Calculated properties

r²SCAN+U gives Fe$_{2}$OF$_{4}$ (Amm2, orthorhombic) a bulk modulus of 118 GPa.